Simulation summary

asymmetric 41.0° grain boundary (1 -11 7)/(3 -3 1) (Σ57) in L12 Al3Sc; PBEsol (remark: not checked against measurements); E$_{GB}$: 1.16 J/m²
an O vacancy with 2 N in place of 2 O beside it near the interface of amorphous HfO2 on amorphous InGaZn4O7, 0.6 Å into the amorphous InGaZn4O7 from interface 1; TASK (remark: one site in one model; a metastable level in HSE06; the glass itself may hold the carrier; a nearby site is lower; a lower state of another sort isn't counted; includes a wider rearrangement of the stack; an unsure charge correction; the same calculation in HSE06 missed its lab check); thermodynamic charge-state transition energy (+4/+3) measured from the valence band top of amorphous InGaZn$_4$O$_7$: 0.33 eV
clean Co(0001), C atom (in C4H9S; bonded to 3 H and C) of reacted BuSH (split into C4H9S (on Co) and H (on Co)), coverage 1.19 per nm²; PBEsol ΔSCF on r2SCAN+rVV10 geometries (remark: not checked against measurements; other products may be lower; the hole is probably overscreened in this small cell); core-level C 1s binding-energy shift (relative to C bonded to 3 H and C in gaseous BuSH, after adding the adsorbate-free surface's work function): -1.11 eV
alpha-quartz SiO$_2$, O-site C; r²SCAN (remark: this charge state isn't settled); shortest C–Si bond length, q = -2: 1.75 Å; C off-site displacement, q = -2: 0.47 Å
RuAl in Pm-3m, Nb on Al's site; LAK + defect scattering theory (remark: not checked against measurements); residual resistivity per atomic percent in the dilute limit: 4.31 μΩ cm per at.%
AlNi in Pm$\bar{3}$m, interstitial C atom, another low site, C next to 2 Al and 4 Ni, 1.43 Å from the nearest ideal Al site; r²SCAN; d$_{min}$(C-Al): 1.86 Å; d$_{min}$(C-Ni): 1.96 Å
clean TiC (100) facet, inhibitor layer of butanethiol (bound by BuSH → C4H9S* + H*), 1.21 nm² cell; rev-vdW-DF2//r2SCAN+rVV10 (remark: r2SCAN+rVV10 missed its lab check on layers' densities and losses); θ$_{sat}$, until sites run out or further molecules gain over 0.5 eV less than the first: 2.5 molecules per nm²
m-HfO$_2$, interstitial Mo atom, net spin 0 μB at charge 0 and 1 μB at charge -1, in a metastable form at charge 0; HISS (remark: a lower electronic state was found; the host also self-traps holes; such values missed their lab check); vertical emission energy for radiative capture of a hole by the defect in charge state -1: 4.49 eV
antipolar orthorhombic (Pbca) HfO2 with Y on 6.25% of the cation sites, Sc on 6.25% of the cation sites and compensating vacancies on 3.12% of the O sites, stress-free, one quasi-random Hf28Y2Sc2O62 cell; LDA (remark: not checked against measurements); calculated bandgap energy (counting any defect levels): 3.91 eV
reaction Hacac* → acac* + H* on Ru/Si-terminated CsCl-type RuSi(110), Hacac: acetylacetone (enol), acac: acetylacetonate; r2SCAN+rVV10//rev-vdW-DF2 (remark: not checked against measurements); reaction energy relative to isolated adsorbed species, without coadsorbate interactions: -0.20 eV
diamond cubic Si in Fd-3m, B on Si's site next to S on Si's site, charge 0, spin 1/2, about C3v symmetry, nucleus: Si with 1 S at 2.33 Å and 3 Si at 2.34 to 2.37 Å, 4.37 Å from the atom with the most spin, mean of 3 alike; HSE06 (remark: probably depends on the cell's size); spin density integrated over the atom's Voronoi cell: 0.042 electrons; site-projected net spin of s character (PAW sphere): 0.001 electrons; local p-channel spin population (PAW-sphere projection): 0.012 electrons; d-orbital spin population in the atom's PAW sphere: 0.001 electrons
H in place of one Cu atom 3.5 Å below the Al-terminated θ-CuAl2(001) surface, H sits at the side of the vacancy, whose formation is included; BEEF-vdW on rescaled rev-vdW-DF2 geometries (remark: the same calculation in rev-vdW-DF2 missed its lab check on pure metals); substitution energy (H taken from gaseous ½ H2, Cu returned to solid Cu): 1.58 eV